r2SCAN+rVV10 gives C₃H₁₄FGe₂InN₂O₇ [P1̄] an electron mass within layers of 0.54 m_e, an electron density of states mass of 0.73 m_e, an effective density of conduction states at 300 K of 1.6e+19 per cm³, a distance to the next conduction band of 1.74 eV, a hole mass of 20 m_e and a hole mass within layers of 23 m_e.